DFT results

1. InKSb$_{4}$ (C2, No. 5), temperature: 300: Boltzmann equation in PET-MAD, on a structure that the potential relaxed and DFT didn't Tr(κ$_{L}$)/3 at 300 K (BTE, ML interatomic potential) 0.66 W/m·K, MLIP-BTE lattice thermal conductivity κ$_{L}$ in the best-conducting direction at 300 K 1.06 W/m·K, κ$_{L}$ along the lowest-κ direction at 300 K (MLIP, BTE) 0.30 W/m·K, κ$_{L}$,max/κ$_{L}$,min at 300 K (MLIP, BTE) 3.50, average isotopically pure lattice thermal conductivity at 300 K (BTE, machine-learning potential) 0.66 W/m·K, MLIP-BTE average phonon linewidth normalized by frequency at 300 K 3.30 %
2. AlLiGe$_{6}$ (P-1, No. 2), temperature: 900, bands: hse06, carriers: holes, doping: 19: strained cells' stresses (r²SCAN+rVV10) P-wave modulus (AMSET input) 134 GPa
3. Ag2MgSiTe4 (Pnma): DFT (r2SCAN) mean atomic volume 32.5 A^3/atom
4. AuCs$_{9}$O (Cmmm, No. 65), wavelength: 633, thickness: 10: r²SCAN, for the best-conducting or the mean polarisation ħω_p of the lowest plasmon (most conductive polarisation or polarisation average) 2.05 eV
5. CdGa2GeAs4 (Pmn21): r²SCAN+rVV10 mean atomic volume 23.7 A^3/atom
6. (211) CuNi$_{3}$Ge$_{6}$ surface (I4/mmm, No. 139), NM calculation: DFT (r2SCAN) (remark: perhaps lowered by a distortion) specific surface energy 0.72 J/m²
7. (0001) Tc$_{3}$N surface (P6$_{3}$/mmc, No. 194): DFT (r2SCAN) work function 5.61 eV
8. ScBaSi (P4/nmm, No. 129): r²SCAN+rVV10 maximum on-site magnetic moment 0.30 μ_B, spontaneous magnetization 0.10 T, absolute value of the spin polarization at E$_{F}$ 14 %, energy of the lowest non-ferromagnetic order relative to the ferromagnetic state 15 meV per magnetic atom
9. P$_{4}$Se$_{4}$ (I-42m, No. 121): rev-vdW-DF2 mean atomic volume 24.6 A^3/atom
10. AlNaSi$_{7}$P$_{2}$ (R3m, No. 160): hybrid DFT (HSE06) net magnetization 0.00 Bohr magnetons per atom
11. Ti$_{3}$CN$_{2}$ (C2/c, No. 15): DFT (r2SCAN) net magnetization 0.00 Bohr magnetons per atom
12. Ti$_{5}$ON$_{4}$ (I4/m, No. 87): DFT (r2SCAN) shear elastic modulus 179 GPa, tensile modulus 442 GPa